First-principles data

| compound | symmetry | method | remark | formation energy referenced to the P4/mmm phases of WCo₂Ga and WMn₂Ga [meV/atom] |
|---|---|---|---|---|
| tetragonal WMnCoGa | No. 139 | r²SCAN | doubtful: the cell and its end members may not have kept one structure | 103.1 |
| tetragonal W₂Mn₃CoGa₂ | No. 107 | PBEsol | doubtful: the cell and its end members may not have kept one structure | -4.795 |